Calculated properties

Crystal & Symmetry & Theory & Result \\
\hline
Ag2ClF & Cmce & DFT (r2SCAN) & electron effective mass m* 0.43 m0 \\
Hf$_3$Fe$_2$Zn$_3$ & #189 & DFT (r2SCAN) & abs. cross section per particle volume (small sphere in water, 400–700 nm) 15 μm²/μm³; abs. cross section per particle volume (small sphere in water, 700–1350 nm) 4.2 μm²/μm³ \\
Ba6As2PO & P21/c & hybrid DFT (HSE06) & calculated energy band gap 0.00 eV \\
NpO2(SeO3) & P21/m & r2SCAN+rVV10 & highest spin moment in any atom-centred sphere 0.78 Bohr magnetons; energy of the most stable non-altermagnetic spin configuration with respect to the most stable altermagnetic one -0.7 meV per magnetic atom \\